Calculated properties

hexagonal Mn<sub>3</sub>Pd<sub>3</sub>Si<sub>2</sub>Ge (space group P-6) by DFT-PBE (remark: doubtful: it includes the strain energy of another functional's geometry) => ΔH<sub>mix</sub> relative to MnPdGe (P-62m) and MnPdSi (P-62m) -7.082 meV/atom
hexagonal Mn<sub>3</sub>Pd<sub>3</sub>SiGe<sub>2</sub> (space group P-62m) by DFT (r2SCAN) (remark: doubtful: the cell and its end members may not have kept one structure) => ΔH<sub>mix</sub> relative to MnPdGe (P-62m) and MnPdSi (P-62m) -19.85 meV/atom